Calculated properties

Within LC-ωPBE-D3(BJ)/SMD//B3LYP-D4, the Si-O bond-breaking step in wet etching of a silylated oxide or low-k film by aqueous HF$_{2}$⁻ (cluster model Si(CH$_{2}$Cl)(CH$_{3}$)$_{2}$-OSiH$_{3}$) (3 additional explicit water molecules, 1 M etchant, associative mechanism) (remark: this method missed its lab check) is found to have a Gibbs energy of the reactant complex relative to the separated reactants (25 °C) of 31.4 kJ/mol, a Gibbs energy of the first transition state relative to the separated reactants (Si-F forms and 2 H transfers, 25 °C) of 82.9 kJ/mol, a Gibbs energy of the intermediate relative to the separated reactants (adduct, 25 °C) of 79.4 kJ/mol and a Gibbs energy of the product complex relative to the separated reactants (25 °C) of 38.4 kJ/mol.

Within r2SCAN-D4/SMD//B3LYP-D4, the wet-etch step in which water cleaves the Sc-O bond of Sc(OH)$_{2}$(H$_{2}$O)-OSi(OH)$_{3}$ (cluster model of Sc silicate) (hydrolysis in pure water, 3 additional explicit water molecules) (remark: this method missed its lab check; includes the metal's uptake of water; the metal may hold too few waters; forms with a further bridge, which can be much lower, were left out) is found to have a Gibbs energy of the reactant complex relative to the separated reactants (25 °C) of -54.8 kJ/mol, a Gibbs energy of the transition state relative to the separated reactants (Sc-O breaks, 25 °C) of -7.5 kJ/mol and a Gibbs energy of the product complex relative to the separated reactants (25 °C) of -37.4 kJ/mol.

the reaction of the HF$_{2}$⁻ anion with GaF$_{2}$(H$_{2}$O)–NHGa(OH)$_{2}$(H$_{2}$O) (model compound for GaN) that cleaves the Ga–N linkage in water (3 added explicit waters, c(etchant) = 1 mol/L, via initial addition of the new group to the metal) was studied in r2SCAN-D4/SMD//B3LYP-D4 (remark: this method missed its lab check; includes the metal's uptake of water; the metal may hold too few waters; forms with a further bridge, which can be much lower, were left out), where its Gibbs energy of the reactant complex relative to the separated reactants (25 °C) equals -22.7 kJ/mol, its Gibbs energy of the first transition state relative to the separated reactants (Ga-F forms, 25 °C) equals 1.3 kJ/mol, its Gibbs energy of the first intermediate relative to the separated reactants (with the bond whole and a new group other than water on the metal, 25 °C) equals -36.3 kJ/mol, its Gibbs energy of the second transition state relative to the separated reactants (Ga-F forms, 25 °C) equals -9.0 kJ/mol, its Gibbs energy of the second intermediate relative to the separated reactants (with the bond whole and a new group other than water on the metal, 25 °C) equals -51.0 kJ/mol and its Gibbs energy of the product complex relative to the separated reactants (25 °C) equals -56.7 kJ/mol.

the aqueous cleavage of the Si-N bond of SiF3-NHCH3 (a cluster model of SiCN) by H3PO4 (3 further explicit waters, etchant at 1 mol/L, associative path) was studied in PBE0-D3(BJ)/SMD//B3LYP-D4 (remark: this method missed its lab check), where its Gibbs energy of the reactant complex relative to the separated reactants (25 °C) equals 25.9 kJ/mol, its Gibbs energy of the first intermediate relative to the separated reactants (adduct, 25 °C) equals 10.1 kJ/mol, its Gibbs energy of the second transition state relative to the separated reactants (2 H transfers, 25 °C) equals 11.9 kJ/mol, its Gibbs energy of the second intermediate relative to the separated reactants (adduct, 25 °C) equals -47.9 kJ/mol, its Gibbs energy of the third transition state relative to the separated reactants (Si-O forms, 25 °C) equals -27.6 kJ/mol and its Gibbs energy of the third intermediate relative to the separated reactants (adduct, 25 °C) equals -58.8 kJ/mol.

the Ge-H bond cleavage of cluster GeH$_{2}$(GeH$_{3}$)-H (Ge model) by HF$_{2}$⁻(aq) with NH$_{4}$⁺(aq) (with 3 extra waters treated explicitly, 1 mol L⁻¹ preassembled etchant, direct pathway involving no adduct) was studied in r2SCAN-D4/SMD//B3LYP-D4 (remark: this method missed its lab check), where its Gibbs energy of the reactant complex relative to the separated reactants (25 °C) equals 22.3 kJ/mol, its Gibbs energy of the transition state relative to the separated reactants (Ge-F forms, Ge-H breaks and H transfer, 25 °C) equals 114.5 kJ/mol and its Gibbs energy of the product complex relative to the separated reactants (25 °C) equals 18.1 kJ/mol.

OH⁻ attack, with N(CH$_{3}$)$_{4}$⁺, on the Si-Si bond of SiF-Si in water, at a corner site of a ten-atom Si cluster capped with H that models a Si(111) surface (extra explicit H2O: 3, etchant: 1 mol/L, preassociated, mechanism: associative) was studied in r2SCAN-D4/SMD//B3LYP-D4 (remark: this method missed its lab check), where its Gibbs energy of the reactant complex relative to the separated reactants (25 °C) equals 28.0 kJ/mol, its Gibbs energy of the first transition state relative to the separated reactants (Si-O forms, 25 °C) equals 42.5 kJ/mol, its Gibbs energy of the intermediate relative to the separated reactants (adduct, 25 °C) equals -15.3 kJ/mol, its Gibbs energy of the second transition state relative to the separated reactants (Si-Si breaks and H transfer, 25 °C) equals 5.0 kJ/mol and its Gibbs energy of the product complex relative to the separated reactants (25 °C) equals -87.2 kJ/mol.

the attack of H$_{3}$PO$_{4}$(aq) that breaks the Si–N bond of Si(OH)$_{3}$-NHSiH$_{3}$ (a cluster representing silicon nitride) (6 additional explicit water molecules, 1 M etchant, associative mechanism) was studied in ωB97M-V/SMD//B3LYP-D4 (remark: this method missed its lab check), where its Gibbs energy of the reactant complex relative to the separated reactants (25 °C) equals 21.2 kJ/mol, its Gibbs energy of the first transition state relative to the separated reactants (Si-O forms, 25 °C) equals 36.5 kJ/mol, its Gibbs energy of the intermediate relative to the separated reactants (adduct, 25 °C) equals 2.3 kJ/mol, its Gibbs energy of the second transition state relative to the separated reactants (Si-N breaks, 25 °C) equals 28.9 kJ/mol and its Gibbs energy of the product complex relative to the separated reactants (25 °C) equals -26.7 kJ/mol.

the aqueous hydrolysis of the silicon model compound Si(SiH$_{3}$)(OH)$_{2}$-SiH$_{3}$ at the Si-Si bond (+2 explicit H2O, pure H2O, direct, no adduct) was studied in DLPNO-CCSD(T)/CBS//B3LYP-D4 plus ωB97M-V/SMD solvation (remark: this method missed its lab check), where its Gibbs energy of the reactant complex relative to the separated reactants (25 °C) equals 11.8 kJ/mol, its Gibbs energy of the first transition state relative to the separated reactants (Si-O forms and Si-Si breaks, 25 °C) equals 112.0 kJ/mol, its Gibbs energy of the intermediate relative to the separated reactants (with the bond broken and a new group on the center, 25 °C) equals 101.8 kJ/mol, its Gibbs energy of the second transition state relative to the separated reactants (H transfer, 25 °C) equals 105.4 kJ/mol and its Gibbs energy of the product complex relative to the separated reactants (25 °C) equals -91.5 kJ/mol.

the aqueous reaction in which the HO$_{2}$⁻ anion oxidizes the silicon–germanium bond of the SiGe model cluster SiH$_{2}$(GeH$_{3}$)-GeH$_{3}$ (1 M etchant, +4 explicit H2O, multi-step oxidation) was studied in ωB97M-V/SMD//B3LYP-D4 (remark: this method missed its lab check), where its Gibbs energy of the reactant complex relative to the separated reactants (25 °C) equals 19.7 kJ/mol, its Gibbs energy of the first transition state relative to the separated reactants (Si-O forms, 25 °C) equals 34.6 kJ/mol, its Gibbs energy of the intermediate relative to the separated reactants (adduct, 25 °C) equals 17.3 kJ/mol, its Gibbs energy of the second transition state relative to the separated reactants (Ge-O forms, Si-Ge breaks, O-O breaks and H transfer, 25 °C) equals 50.1 kJ/mol and its Gibbs energy of the product complex relative to the separated reactants (25 °C) equals -416.9 kJ/mol.

the aqueous cleavage of the Ti-O bond of TiF3-OTi(OH)3 (a cluster model of TiO2) by HF (3 further explicit waters, etchant at 1 mol/L, a path on which the metal first binds the new group) was studied in LC-ωPBE-D3(BJ)/SMD//B3LYP-D4 (remark: this method missed its lab check; includes the metal's uptake of water; the metal may hold too few waters; forms with a further bridge, which can be much lower, were left out), where its Gibbs energy of the reactant complex relative to the separated reactants (25 °C) equals -26.0 kJ/mol, its Gibbs energy of the first transition state relative to the separated reactants (Ti-F forms and H transfer, 25 °C) equals 5.1 kJ/mol, its Gibbs energy of the first intermediate relative to the separated reactants (with the bond whole and a new group other than water on the metal, 25 °C) equals -60.1 kJ/mol, its Gibbs energy of the second transition state relative to the separated reactants (H transfer, 25 °C) equals -24.1 kJ/mol, its Gibbs energy of the second intermediate relative to the separated reactants (with the bond whole and a new group other than water on the metal, 25 °C) equals -45.6 kJ/mol and its Gibbs energy of the third transition state relative to the separated reactants (Ti-O breaks, 25 °C) equals -9.8 kJ/mol.

Within LC-ωPBE-D3(BJ)/SMD//B3LYP-D4, F⁻-induced Si–N bond scission in Si(NH$_{2}$)$_{2}$(OH)-NHSiH$_{3}$ (a cluster representing silicon nitride) in water (1 extra explicit H2O, 1 M etchant, associative mechanism) (remark: this method missed its lab check; with so few waters the separated reactants lie too high, so the etchant seems too reactive) is found to have a Gibbs energy of the reactant complex relative to the separated reactants (25 °C) of 1.4 kJ/mol, a Gibbs energy of the first transition state relative to the separated reactants (Si-F forms, 25 °C) of 34.0 kJ/mol, a Gibbs energy of the first intermediate relative to the separated reactants (adduct, 25 °C) of 16.1 kJ/mol, a Gibbs energy of the second transition state relative to the separated reactants (H transfer, 25 °C) of 50.4 kJ/mol, a Gibbs energy of the second intermediate relative to the separated reactants (adduct, 25 °C) of 52.5 kJ/mol and a Gibbs energy of the product complex relative to the separated reactants (25 °C) of 2.3 kJ/mol.

Within ωB97M-V/SMD//B3LYP-D4, the aqueous cleavage of the Sn-O bond of Sn(OH)3-OGa(OH)2(H2O) (a cluster model of an oxide of In, Ga, Zn or Sn, such as IGZO or ITO) by water (hydrolysis in pure water, 3 additional explicit water molecules) (remark: this method missed its lab check; includes the metal's uptake of water; the metal may hold too few waters; forms with a further bridge, which can be much lower, were left out) is found to have a Gibbs energy of the reactant complex relative to the separated reactants (25 °C) of -72.0 kJ/mol and a Gibbs energy of the product complex relative to the separated reactants (25 °C) of -53.6 kJ/mol.

Si(OH)$_{3}$–NHSi(CH$_{3}$)$_{3}$ + H2O (aqueous Si–N cleavage assisted by H$_{3}$PO$_{4}$, SiCN cluster model) (3 additional explicit water molecules, 1 M etchant, associative mechanism) was studied in ωB97M-V/SMD//B3LYP-D4 (remark: this method missed its lab check), where its Gibbs energy of the reactant complex relative to the separated reactants (25 °C) equals -1.8 kJ/mol, its Gibbs energy of the first transition state relative to the separated reactants (Si-O forms, 25 °C) equals 26.5 kJ/mol, its Gibbs energy of the first intermediate relative to the separated reactants (adduct, 25 °C) equals 23.1 kJ/mol, its Gibbs energy of the second intermediate relative to the separated reactants (adduct, 25 °C) equals 17.4 kJ/mol, its Gibbs energy of the third transition state relative to the separated reactants (Si-N breaks, 25 °C) equals 29.2 kJ/mol and its Gibbs energy of the product complex relative to the separated reactants (25 °C) equals -59.1 kJ/mol.

Si–Si hydrolysis of SiH(OH)$_{2}$-SiH$_{3}$ (silicon cluster model, aqueous, H$_{3}$PO$_{4}$-assisted) (3 additional explicit water molecules, 1 M etchant, direct pathway without adduct formation) was studied in ωB97M-V/C-PCM//B3LYP-D4 (remark: this method missed its lab check), where its Gibbs energy of the reactant complex relative to the separated reactants (25 °C) equals 21.2 kJ/mol, its Gibbs energy of the transition state relative to the separated reactants (Si-O forms, Si-Si breaks and 2 H transfers, 25 °C) equals 102.6 kJ/mol and its Gibbs energy of the product complex relative to the separated reactants (25 °C) equals -97.6 kJ/mol.

Within PBE0-D3(BJ)/SMD//B3LYP-D4, the edge-site SiH$_{2}$-Si bond of a Si10 cluster model of H-terminated Si(100), oxidized in water by a H$_{2}$O$_{2}$ + HF mixture (one-step oxidation mechanism, with 3 additional explicit waters, etchant as a preformed complex at 1 M) (remark: this method missed its lab check) is found to have a Gibbs energy of the reactant complex relative to the separated reactants (25 °C) of 29.1 kJ/mol, a Gibbs energy of the transition state relative to the separated reactants (2 Si-O bonds form, Si-Si breaks, O-O breaks and 4 H transfers, 25 °C) of 112.1 kJ/mol and a Gibbs energy of the product complex relative to the separated reactants (25 °C) of -422.8 kJ/mol.

the aqueous cleavage of the Si-H bond of SiH-H on an edge of a ten-atom cage cut from silicon and capped with H, as on a (100) face (a cluster model of silicon) by water (helped by NH3) (3 further explicit waters, etchant at 1 mol/L, associative path) was studied in r2SCAN-D4/SMD//B3LYP-D4 (remark: this method missed its lab check), where its Gibbs energy of the reactant complex relative to the separated reactants (25 °C) equals 27.0 kJ/mol, its Gibbs energy of the first transition state relative to the separated reactants (Si-O forms and H transfer, 25 °C) equals 70.2 kJ/mol, its Gibbs energy of the intermediate relative to the separated reactants (adduct, 25 °C) equals 52.0 kJ/mol, its Gibbs energy of the second transition state relative to the separated reactants (Si-H breaks and H transfer, 25 °C) equals 79.4 kJ/mol and its Gibbs energy of the product complex relative to the separated reactants (25 °C) equals -38.2 kJ/mol.